Computed values

We ran r2SCAN+rVV10 on LaSbSr3Te3 (P4/mmm) and found that its Wulff area fraction of the main facet family is 68 % and its Wulff shape flatness is 1. We ran r2SCAN+rVV10 on As28KSc32Te8 (P-6m2) and found that its Wulff area fraction of the main facet family is 77 % and its Wulff shape elongation is 1. When tin telluride (Sn3Te) (P4/mmm) is calculated with r2SCAN+rVV10 (remark: 59% if the elements aren't told apart), the Wulff area fraction of the main facet family is 41 %. When rubidium yttrium tantalum oxide (RbY4TaO9) (P21/m) is calculated with r2SCAN+rVV10, the Wulff area fraction of the main facet family is 50 % and the Wulff shape flatness is 1.54.